According to DFT-HSE06, a regular Ga-O bond near the interface of amorphous SiO2 on β-Ga2O3(-201) (0.0 Å into the β-Ga2O3 from interface 1, total charge 0, reaction: Ga-O + H2 → Ga-H + H-O) (remark: one path at one site in one model; the bonds that change differ from those named; not checked against measurements) has an energy of the reaction-path starting point relative to the neutral site and H2 at infinite separation of 0.71 eV, a transition-state energy, ETS, with the bare neutral site and H2 in the gas phase as the energy zero of 0.75 eV and a relative energy of the final state (zero: separated neutral site and H2 gas molecule) of -0.30 eV.
According to LAK with a full core hole on r2SCAN geometries, an O atom (neighbours Ga at 1.87 Å (which has 5 O), In at 2.13 Å (5 O), In at 2.16 Å (6 O), In at 2.51 Å (6 O)) in a-InGaZnO (In:Ga:Zn = 3:1:1) (defect-free, quenched sample 2, 1 eV broadening, energy scale calibrated to ZnO's measured peak) (remark: not checked against measurements; a learned potential made the glass) has a σ_peak (O K-edge absorption, 1st of 3 peaks) of 1.06 Mb, an O K-edge absorption cross section at the 2nd of 3 peaks of 0.68 Mb and a σ_abs at the 3rd of 3 O K-edge peaks of 0.36 Mb.
At the RPBE on r2SCAN geometries level, Al-site Ta at the (110) generalized stacking fault, at the energy maximum along the [001] slip path, in cubic ruthenium aluminide (No. 221) (remark: not checked against measurements; the reference site may not be converged; the straight path's top, though a path that relaxes sideways is lower) shows an E_seg at the site nearest the fault plane, negative for binding of 0.719 eV and a segregation energy at the lowest-energy site near the fault (negative = bound) of 0.005 eV.
According to DFT-PBEsol, a Sn_In center in rhombohedral indium gallium zinc oxide (No. 160) (ordered model, charge +1) has a radial distance R of the 6 nearest O atoms from Sn of 2.11 angstrom and a longitudinal force constant ΦL(Sn–O) for the 6 O atoms nearest to Sn of 5.8 eV/Å².
According to DFT-r2SCAN, S substituting for Co at the coincidence interface of Si-terminated CoSi2(111) with N-terminated WC-type TaN(0001) (substituting on the most compressed Co site, one solute atom per 0.86 nm², matched at 7:12 surface cells, rotated by 10.9°, TaN strained by -2.2% and -2.2%) (remark: not checked against measurements; an idealized interface, with no sites tried inside the TaN; a lower structure may exist; the clean interface may be only metastable) has a solute segregation energy, referenced to a substitutional site in bulk CoSi2 (negative values favour segregation) of -0.30 eV.
According to ωB97M(2)//PBE0-D3(BJ), the gas-phase reaction Sb(SiMe3)3 + NH3 → Sb(SiMe3)2(NH2) + SiHMe3 (remark: not checked against measurements; the barrier from the reactants' complex may be much higher) has a one-step enthalpic barrier at 298 K, measured from the isolated reactants of 246.8 kJ/mol.
At the optB88-vdW//rev-vdW-DF2 level, CHCH2OH adsorbed on the Ru (0001) facet (remark: the same calculation in rev-vdW-DF2 missed its lab check) shows a ΔEf (vs. CH4(g), H2O(g), H2(g)) of 1.59 eV.
According to DFT-HSE06, an N atom (bonded to 1 H at 1.01 Å and 2 Si at 1.69 to 1.71 Å; 0.3 Å into the amorphous SiO2 from the interface) in a stack of nitrided SiO2 on (110) silicon (remark: one small model of the interface) has a ground-state intrinsic atomic orbital (IAO) charge on the nitrogen atom of -1.04 e.
According to r2SCAN+rVV10, Mo(NtBu)2(NMe2)2 adsorbed on Si(100)-(2×1), with one H on each dimer atom (coverage 0.42 per nm², intact) (remark: not checked against measurements) has an E_ads (negative for stable adsorption) of -0.68 eV.
At the DFT-HSE06 level, substitutional N on the O site in amorphous In-Zn-O (In:Zn = 5:1) (at an O site originally bonded to In at 2.09 Å, In at 2.14 Å, In at 2.19 Å, Fermi level at the conduction band minimum, against ½N2 and ½O2) (remark: a learned potential made the glass; not checked against measurements, and a related check on crystals missed; one site in one model) shows a defect formation energy E^f[X^q] for q = +1 of 4.42 eV and a defect formation energy E^f[X^q] for q = -1 of 4.77 eV.
According to rev-vdW-DF2, CH3C(C)OH adsorbed on the Ir (211) facet has a shortest adsorbate-to-substrate C–Ir bond distance of 2.00 angstrom, a longest carbon-carbon bond length in the adsorbate of 1.49 angstrom, an adsorbate C–H bond length of 1.10 angstrom, an adsorbate C–O bond length of 1.34 angstrom and an adsorbate O–H bond length of 0.99 angstrom.
According to a collision-limit estimate on ωB97M(2)//PBE0-D3(BJ), the gas-phase reaction ZrF(OH)3 → ZrF(OH)2 + OH (remark: not checked against measurements) has an upper bound on log10(k∞/s⁻¹) at 200 °C of -40.5, an upper bound on log10(k∞/s⁻¹) at 300 °C of -30.5 and an upper bound on log10(k∞/s⁻¹) at 400 °C of -23.5.
At the DFT-HSE06 level, a Cr_Si center in low quartz (silica) (charge +1, spin 1/2, about C2 symmetry, nucleus: O with 2 Si at 1.60 to 1.62 Å, 3.98 Å from the atom with the most spin, mean of 2 alike) shows a principal component of A(¹⁷O) with the smallest absolute value of -0.02 MHz, a principal component of A(¹⁷O) with the second-largest magnitude of -0.64 MHz, an oxygen-17 hyperfine interaction tensor eigenvalue farthest from zero of -1.16 MHz and a core spin-polarisation contribution to A_iso(¹⁷O) of -0.22 MHz.
According to r2SCAN+rVV10//rev-vdW-DF2, the elementary step CH3OH* → CH3O* + H* at the N/Ti-terminated (100) surface of TiN (remark: not checked against measurements) has a reaction energy with each species adsorbed separately of -0.46 eV.
According to ωB97X-D3(BJ), gaseous NF2Br⁺ (doublet, cation of: bromodifluoroamine) has a q_Hirshfeld(N) of 0.24 e, a per-atom F Hirshfeld charge of 0.13 e, a q_Hirshfeld(Br) of 0.50 e, a Hirshfeld spin population ρ_spin(N) of 0.53, a Hirshfeld spin population on each F atom of 0.12 and a Hirshfeld spin population ρ_spin(Br) of 0.23.
According to r2SCAN+rVV10, polar orthorhombic (Pca21) Hf0.5Zr0.5O2 with Ca on 3.12% of the cation sites and compensating vacancies on 1.56% of the O sites (clamped to the polar phase's (111) plane at -2% biaxial strain, in its own lowest orientation, one quasi-random Zr16Hf15CaO63 cell) has an average volume per cation of 32.94 Å3 and an average in-plane normal stress, (σ1 + σ2)/2, tension positive of -8.0 GPa.
According to HSE06-D3(BJ)//r2SCAN+rVV10, the etch reaction HfF4(s) + CH3COOH(g) → HfF3(CH3COO)(g) + HF(g) of bulk HfF4 (C2/c) (remark: only r2SCAN+rVV10 has a lab check's verdict) has an overall reaction energy, normalised to the number of atoms removed of 2.45 eV.
According to DFT-HSE06, a Si dangling bond (backed by three N) near the interface of Si3N4 on the polar faces of GaN (1.0 Å into the amorphous Si3N4 from interface 2, the N face, (000-1), of GaN against Si3N4) (remark: one site in one model) has a net spin moment of the cell at charge -1 of 0.00 μB, a length of the shortest bond formed by the Si atom, with N, charge state -1 of 1.859 angstrom and an IAO charge on the silicon atom (q = -1) of 0.66 e.
According to DFT-PBEsol, the impurity-diffusion jump of one manganese atom into a neighboring tantalum vacancy in cubic tantalum (No. 229) (2.86 Å jump with fractional vector 0.5, 0.5, 0.5) (remark: not checked against measurements) has an activation barrier for the jump of 0.83 eV.
At the DFT (LDA) level, La,W-codoped polar orthorhombic HfO2 (Pca2₁) with 6.25% La and 3.12% W on the cation sites (stress-free, one quasi-random Hf29La2WO64 cell, uniform polarization reversal through the tetragonal structure) (remark: not checked against measurements) shows an energy barrier to polarisation reversal, ΔEb of 50.0 meV per formula unit, a reaction energy of polarization switching, E_final − E_initial, without dopant rearrangement of -9.9 meV per formula unit and a Ps along c (ΔP/2) of 54.3 μC/cm2.
According to scalar-relativistic PBE0, an isolated pair of neutral Mg and Ar atoms (lowest electronic state found, head-on collision, by centre-of-mass energy) (remark: not checked against measurements) has a r_min(E = 1 eV) of 2.305 angstrom, a r_min(E = 3 eV) of 1.888 angstrom, a r_min(E = 10 eV) of 1.528 angstrom, a r_min(E = 30 eV) of 1.233 angstrom, a r_min(E = 100 eV) of 0.883 angstrom and a r_min(E = 300 eV) of 0.620 angstrom.
At the LC-ωPBE-D3(BJ)/SMD//B3LYP-D4 level, aqueous-phase Si–N bond cleavage by H2O in the silicon nitride model cluster Si(NHSiH3)2F-NHSiH3 (3 further explicit waters, in pure water, associative path) (remark: this method missed its lab check) shows a relative free energy of the product complex (PC) at 25 °C, with the sum of the isolated reactants set to zero of -21.1 kJ/mol.
According to PBEsol on r2SCAN geometries, an Au_W center in cubic tungsten mononitride (No. 221) (rich limits set by the pure elements or spontaneous vacancies, ignoring other compounds) (remark: not checked against measurements) has a heat of solution of bulk gold at the W-rich limit of 5.13 eV and a heat of solution of bulk gold at the N-rich limit of 4.04 eV.
At the rev-vdW-DF2//r2SCAN+rVV10 level, the ligand transfer F* + NbCl5 → Cl* + NbFCl4, which hands Cl to a top Hf atom (originally bonded to 5 F and 3 O) on fluorinated (-111) surface of monoclinic HfO2 with 18.3 F atoms per nm² (1.31 nm² cell) (remark: not checked against measurements; the starting site has a lower form; the surface is metastable, as it has a lower form) shows an adsorption energy E_ads prior to reaction, with negative values for exothermic adsorption of -0.53 eV, a final-state energy before desorption, relative to the separated reactants of -0.73 eV and an energy of the separated products relative to the separated reactants, in the most stable surface configuration found of 0.19 eV.